DFT results

Task: estimate the RPBE on r²SCAN+rVV10 geometries result for single Cs atom on freestanding pristine monolayer MoTe2 in the 1H phase (remark: not checked against measurements).
Answer: through-sheet diffusion barrier from where the atom lands 7.61 eV and permeation barrier across the sheet, referenced to the lowest-energy site 7.63 eV

Task: estimate the RPBE on r²SCAN+rVV10 geometries result for one Ga atom adsorbed on freestanding graphene with an SW defect (remark: not checked against measurements).
Answer: through-sheet diffusion barrier from where the atom lands 5.45 eV